Computed values

Ba₂TlF₅(001) surface (Cm) | r2SCAN+rVV10 | surface energy: 0.18 J/m²
V₄Al₃NiO₁₆ (P1̄) | r2SCAN+U | Young's modulus: 175 GPa
W₃Mg₂O₈ (P6₃mc) | r2SCAN | density: 8.44 g/cm³ | energy above competing phases: 24 meV/atom | cohesive energy: 6.27 eV/atom
LaCu4P3 (P4/nmm) | r2SCAN | shear modulus: 59 GPa | Young's modulus: 151 GPa
Al₃BC₃ (P3̄c1) | r2SCAN | magnetic moment: 0.00 μB per atom
CdZn2O3 (Cmc21), (100) surface | r2SCAN | surface energy: 1.07 J/m²
Al4RhF15 (R-3c), (11-20) surface | r2SCAN | surface energy: 1.11 J/m²
In₉Mg (R3̄m) | r2SCAN+rVV10 | magnetic moment: 0.00 μB per atom